First-principles data

r²SCAN gives CsCl-type ZrPt a net magnetic moment μ of 0.00 μB/atom. r²SCAN predicts that Nb2Ni3Si [P63/mmc] has a ΔEf of -0.50 eV/atom. r²SCAN+rVV10 gives Nd₃Ir [Pnma, #62] a volume of 29.2 Å^3/atom. r²SCAN+rVV10 gives PHSF2 [P21/c] a shear modulus of 6 GPa and a modulus of elasticity in tension of 16 GPa. r²SCAN predicts that Li3Ba2MgSb4 [P-4m2] has a ρ of 4.95 g/cm³, an energy above the lowest-energy combination of other phases of -20 meV/atom, a cohesive energy Ec of 3.04 eV/atom and a DOS(EF) of 0.08 per eV per atom. r²SCAN predicts that Na₅Np₃O₁₂ [P6̄2m, #189] has a ΔEf of -2.62 eV/atom. a hydrogen-like model (on r²SCAN+rVV10's band mass) gives the Cuᵢ defect in Ag₃Hg₂In₃Te₈ [P4̄, #81] (remark: a hydrogen-like estimate) a donor energy level below the bottom of the conduction band of 0.01 eV and an ionisation energy of the defect's deepest level with respect to the closer band edge of 0.01 eV. r²SCANh gives Ba₈Sr₇CaTi₁₆O₄₈ [I4mm, #107] a ΔEf of -3.44 eV/atom.